Task: estimate the r2SCAN result for cubic Sr₂Ca₆Ru (Fm3̄m).
Answer: average interband ε₂ between 800 and 2500 nm 22

Task: estimate the r²SCAN+U result for cubic K₂FePuO₆ (Fm3̄m).
Answer: Fe-site μ_spin magnitude (incl. SOC) 3.92 μB, Pu-site μ_spin magnitude (incl. SOC) 1.35 μB and spin contribution to the total magnetic moment with SOC 5.93 μB per formula unit

Q: What does r²SCAN+rVV10 give for monoclinic Hg₂GaCl (P2₁/m)?
A: The ⟨q_Bader⟩(Hg) is -0.01 e, the ⟨q_Bader⟩(Ga) is 0.71 e and the ⟨q_Bader⟩(Cl) is -0.70 e.

Q: What does r²SCAN+rVV10 give for trigonal GaSiAsSe (P3m1)?
A: The calculated direct band gap is 1.45 eV.

Q: What does r²SCAN+rVV10 give for tetragonal CaSb₂P (P4mm)?
A: The reflectivity (450 nm) is 45 %, the reflectivity (550 nm) is 40 %, the reflectivity (633 nm) is 36 % and the reflectivity (650 nm) is 38 %.

Task: estimate the HSE06 result for rhombohedral SrGaF₆ (R3̄m).
Answer: calculated VBM–CBM gap 0.00 eV

Q: What does r2SCAN give for tetragonal Sr₂MgO₂Cl₂ (I4/mmm)?
A: The basal-plane hole effective mass is 1.2 mₑ.

Task: estimate the r2SCAN result for CaAg2SnF8 (P2/m).
Answer: E(VB) − E(VB−1) 0.01 eV

Measurements on SiC (α, P63mc) find an electron mass of 0.62 m_e (weighted average over directions).
Task: estimate the r2SCAN result for 57R-silicon carbide.
Answer: conduction-band effective mass 0.50 mₑ

Q: What does r²SCAN+rVV10 give for monoclinic BaSr₃Zr₄Se₁₂ (Pm)?
A: The electron effective mass for density of states calculations is 0.77 mₑ, the effective DOS Nc (T = 300 K) is 1.7e+19 cm⁻³, the energy difference between the first and second conduction bands is 0.04 eV, the hole eff. mass is 0.50 mₑ, the DOS effective mass m*_DOS (holes) is 0.56 mₑ and the hole effective density of states (Nv) at 300 K is 1e+19 cm⁻³.

Task: estimate the r2SCAN result for orthorhombic Sc₃SnSe₂ (Immm).
Answer: average volume per atom 22.2 Å³ per atom

Task: estimate the r²SCAN+rVV10 result for Cs9GaO4 (I4/mcm).
Answer: ⟨q_Bader⟩(Cs) 0.43 e, ⟨q_Bader⟩(Ga) 1.77 e and ⟨q_Bader⟩(O) -1.42 e

Task: estimate the r2SCAN result for orthorhombic SrSi₆ (Cmcm).
Answer: average volume per atom 19.3 Å³ per atom

Q: What does r²SCAN+rVV10 give for MgTlP (R-3m)?
A: The main component Vzz of the EFG tensor at Mg is 0.52 ×10²¹ V/m², the electric field gradient asymmetry η at the magnesium nucleus is 0.00, the magnitude of the Mg quadrupole coupling constant is 2.51 MHz, the highest Mg NQR frequency is 0.753 MHz, the main component Vzz of the EFG tensor at Tl is -7.54 ×10²¹ V/m² and the electric field gradient asymmetry η at the thallium nucleus is 0.00.

Task: estimate the r2SCAN result for orthorhombic Ca₃Au₉In₂ (Immm).
Answer: average QTAIM atomic volume of Ca 13.8 Å3, average QTAIM atomic volume of Au 24.9 Å3 and average QTAIM atomic volume of In 18.4 Å3

Q: What does HSE06 give for monoclinic Na₂SrCeO₄ (P2/m)?
A: The calculated direct band gap is 4.18 eV and the calculated band gap including spin-orbit coupling is 4.04 eV.